Calculated properties

When Sr2H2BrCl [P4mm] is calculated with PET-OMat-S (machine-learned potential), the energy of mixing from SrHBr and SrHCl in the P4/nmm structure is 4.436 meV/atom.